## bare (110) face of W, one impact of a neutral 25 eV Ar atom, incident along the normal, on a line that passes 0.87 Å from W at the top and 0.84 Å from W 2.1 Å below the top, slab at 0 K, depths below the host's highest atom, negative above it
r2SCAN molecular dynamics results
remark: one trajectory, not a mean
instantaneous separation r between the projectile and its nearest neighbour at 36.6 fs: 1.88 Å
instantaneous separation r between the projectile and its nearest neighbour at 45.7 fs: 2.03 Å
instantaneous separation r between the projectile and its nearest neighbour at 62.5 fs: 2.54 Å
instantaneous separation r between the projectile and its nearest neighbour at 77.8 fs: 3.47 Å
instantaneous separation r between the projectile and its nearest neighbour at 85.4 fs: 3.79 Å
instantaneous separation r between the projectile and its nearest neighbour at 100.5 fs: 4.64 Å

## low-density amorphous InGaZnO4 (4.75 g/cm³), O atom (bonded to 2 In and 1 Zn; 3.17 Å from the defect) at interstitial H (charge -1; as H on metal; nearest metals In at 1.7 Å, Zn at 3.2 Å, Ga at 3.4 Å, Ga at 3.7 Å and Zn at 3.8 Å)
LAK on r2SCAN geometries results
remark: such values missed their lab check; a learned potential made the glass; usually not the lowest form at this charge
oxygen-17 quadrupolar coupling C_Q: 4.59 MHz

## Si27C18O45H54 supercell representing low-k OSG (SiCOH) with 2 terminal methyls per 3 Si, one NH3 molecule, at one cell's bottleneck, centred 1.89 Å from the nearest atom of the undisturbed glass, closest contact H to H 1.87 Å
r2SCAN+rVV10 results
remark: not checked against measurements; the glass is a bond-switching model; a lower path may be missing
permeation activation energy EP (maximum along the most favorable pathway through the glass, measured from the free gas): 0.39 eV
diffusion barrier (highest point on the lowest-barrier path through the glass, relative to the lowest-energy site): 0.78 eV
change in the permeation barrier due to zero-point motion: 0.09 eV

## clean TiN(100) vs. a-SiO2 with 4.1 OH/nm², initial uptake of (benzene)(1,3-cyclohexadiene)ruthenium after the inhibitor bis(dimethylamino)dimethylsilane (100 Pa; a layer with a one-molecule gap in each cell wherever it stays), precursor at 10 Pa
transition-state theory on r2SCAN+rVV10 (no better than guessing on published processes) results
remark: this method missed its lab check on sticking probabilities; first steps on ideal surfaces, not a film's selectivity; one patch of a glass that a learned potential made; the slab has a lower form; this approach missed its lab check on selectivity; uptake on SiO2 is rough; uptake on TiN(100) is rough
log₁₀ of the uptake-rate ratio of TiN(100) to SiO2 at 150 °C: 18.3
log₁₀ of the uptake-rate ratio of TiN(100) to SiO2 at 250 °C: 15.5

## non-crystalline In–Ga–Zn oxide with [In]:[Ga]:[Zn] = 2:2:1, In atom (bonded to 5 O at 2.06 to 2.18 Å), defect-free, quenched sample 2
DFT-r2SCAN results
remark: such values missed their lab check, which had only other elements; a learned potential made the glass; the sign means little, as η is near 1
nuclear quadrupole interaction constant C_Q(¹¹⁵In): 188 MHz
ηQ: 0.90

## otherwise bare InP(001)-(2×4) with surface heterodimers, reaction C2H5* + H* → C2H6(g) (recombinative desorption) at the two atoms of one dimer (In-C2H5 and P-H), 2.77 nm² cell
transition-state theory on ωB97M-V//r2SCAN+rVV10 results
remark: r2SCAN+rVV10 missed its lab check on barriers; a higher saddle may lie on the way; the surface rearranged as it relaxed
log10 of k in 1/s for the activated step at a temperature of 400 °C: -0.1
log10 of k in 1/s for the activated step at a temperature of 550 °C: 2.2
log10 of k in 1/s for the activated step at a temperature of 700 °C: 3.8

## 3C-SiC in F-43m, K on C's site
DFT-HSE06 results
upper limit of the stable charge-state range: 4 e
lower end of the stable charge-state range: 0.00 e

## dissociative attachment of a free electron to HNO3 (gas phase, products HONO⁻ and O), parent molecule: nitric acid
r2SCAN-D4//ωB97X-D3(BJ) results
remark: not checked against measurements
thermochemical threshold at 0 K: 3.01 eV

## nitrogen incorporated in place of oxygen in an amorphous In-Zn-O network (In-to-Zn ratio of 2 to 1), at an O site originally bonded to Zn at 2.07 Å, Zn at 2.10 Å, In at 2.17 Å, In at 2.32 Å
DFT-r2SCAN results
remark: a learned potential made the glass; not checked against measurements, and a related check on crystals missed; one site in one model; in a larger cell the conduction band may take its electrons
(+1/-1) level relative to the valence band maximum: 0.59 eV

## gas-phase reaction LaCl3 + H2O → LaCl2(OH) + HCl
r2SCAN-D4//PBE0-D3(BJ) results
remark: not checked against measurements
molar enthalpy of reaction, Δ_rH_m, at 298 K: 42.3 kJ mol⁻¹

## the reaction CH3CH2CH2* → CH3CHCH2* + H* on Si-terminated MnP-type RhSi(011) (axes b < a < c)
harmonic transition-state theory on rev-vdW-DF2 results
remark: this method missed its lab check on barriers
log10 of the forward rate constant in s⁻¹ at 200 °C: 2.0
log10 of the forward rate constant in s⁻¹ at 300 °C: 4.0
log10 of the forward rate constant in s⁻¹ at 400 °C: 5.5
common logarithm of the rate constant of the back reaction in s⁻¹ per site, at 300 °C and unit coverages: 9.1

## the gas-phase reaction In(tBu)Cl2 → InHCl2 + Me2C=CH2
PBE0-D3(BJ) results
remark: not checked against measurements
ΔH‡ (298 K), one step: 206.9 kJ mol⁻¹
ΔS^‡ for one step at 298 K, 1 bar: -15 J/(mol K)

## the reaction (CH3)3CN* + O* → CH3C(CH2)(CH3)N* + OH* on Mo(111)
r2SCAN+rVV10//rev-vdW-DF2 results
remark: not checked against measurements
reaction energy E_rxn, non-interacting separate adsorbates: 0.36 eV

## solid Zr2(C6H18N4Si)2(NMe2)4 (C6H18N4Si has SMILES CN(C)[Si]([N-2])(N(C)C)N(C)C), molecular crystal, space group C2/c, 2 formula units per primitive cell
rev-vdW-DF2 results
remark: this method missed its lab check on differences between like compounds; melting and decomposition are ignored; this method overstates metal-organics' vapor pressures, on average over tenfold; this functional's sublimation energies depend on the pseudopotentials
common logarithm of the equilibrium vapor pressure in Pa at 25 °C: -9.9
common logarithm of the equilibrium vapor pressure in Pa at 175 °C: 0.1
common logarithm of the equilibrium vapor pressure in Pa at 225 °C: 2.0
common logarithm of the equilibrium vapor pressure in Pa at 275 °C: 3.6
sublimation point at 1 Torr: 501 K

## diamond cubic Si in Fd-3m, No. 227, vacancy-H pair (V_Si–H_i), net spin 0 μB at charge +1 and 1 μB at charge 0
DD-r2SCAN results
remark: the carrier changes its orbital on the way; from an extrapolated curve; such barriers missed their lab check, and real ones can be far lower
classical barrier for electron capture at charge state +1 (configuration-coordinate diagram): 1.42 eV

## carbon-depositing step CCHCC* → CCHC* + C* on the (211) face of rhodium
rev-vdW-DF2 results
dTS(C–C) of the breaking bond: 1.96 Å
magnitude of the TS imaginary frequency with the slab atoms held fixed: 560 cm^-1
net Bader charge of the adsorbate at the transition state: -1.00 e
ZPE correction to the forward barrier: -0.05 eV

## GaN(0001), with OH on three in four of the top Ga atoms and H2O on the rest, after adsorbing 5.7 HF per nm², 1.05 nm² cell
rev-vdW-DF2//r2SCAN+rVV10 results
remark: a rebuilt layer, which a real surface needn't reach; the polar slab has an unscreened field; the starting surface has a lower form
shift of the vacuum level from the unmodified surface, relative to the potential deep in the slab: 0.50 eV

## amorphous indium-zinc oxide (1:2 In:Zn), Zn atom (bonded to 4 O; 2.96 Å from the defect) at an O vacancy holding two H (charge +2; as one H on metal and a hydroxyl; the missing O was bonded to 2 In and 2 Zn; nearest metals Zn at 1.9 Å, In at 2.0 Å, In at 2.3 Å, Zn at 3.0 Å and Zn at 3.5 Å)
HSE06 on r2SCAN geometries results
remark: such values missed their lab check; a learned potential made the glass; the sign means little, as η is near 1
⁶⁷Zn quadrupolar coupling constant C_Q: -27.4 MHz

## gas-phase dissociation SnCl4(py) → SnCl4 + pyridine, py: pyridine
B2GP-PLYP-D3(BJ)//ωB97X-D3(BJ) results
remark: not checked against measurements
0 K bond dissociation energy: 0.75 eV

## NaTl-type LiZn in Fd-3m, r2SCAN structure
DFT-HSE06 results
areal ballistic conductance for transport normal to the (001) plane: 0.899 ×10¹⁵ S/m²
areal ballistic conductance for transport normal to the (110) plane: 0.874 ×10¹⁵ S/m²
areal ballistic conductance for transport normal to the (111) plane: 0.903 ×10¹⁵ S/m²

## BC adsorbed on Ir(111)
rev-vdW-DF2 results
shortest adsorbate-to-substrate B–Ir bond distance: 2.05 Å
shortest adsorbate-to-substrate C–Ir bond distance: 1.97 Å
adsorbate B–C bond length: 1.53 Å

## Cu in Fm-3m, No. 225, pair of boron and nitrogen interstitials, 108-site supercell, 1.37 Å apart, sharing 3 host neighbours, B beside 6 Cu, N beside 4 Cu
RPBE on rescaled r2SCAN geometries results
remark: not checked against measurements; the lone B has another site of nearly the same energy
E_bind (> 0 attractive, < 0 repulsive): 0.547 eV

## Si-terminated hexagonal MoSi2(10-11) surface with a layer of adsorbed Mo atoms, 1.07 nm² cell
optB88-vdW//rev-vdW-DF2 results
remark: not checked against measurements; the surface itself rearranges; at best metastable in rev-vdW-DF2; lies above a mixture of thinner and denser layers in rev-vdW-DF2; may be far too high, as forms that rebuild the surface were set aside
average formation energy per adsorbate with respect to solid Mo, 11.2 adsorbates/nm²: 0.75 eV
average formation energy per adsorbate with respect to solid Mo, 13.1 adsorbates/nm²: 0.73 eV

## antipolar Pbca HfO2 co-doped with 6.25% Y and 6.25% Sc on the cation sublattice and charge-compensated by 3.12% vacancies on the O sublattice, stress-free, one quasi-random Hf28Y2Sc2O62 cell
r2SCAN+rVV10 results
average QTAIM atomic charge of Y: 2.26 e
average QTAIM atomic charge of Hf: 2.72 e
average QTAIM atomic charge of Sc: 2.13 e
average QTAIM atomic charge of O: -1.37 e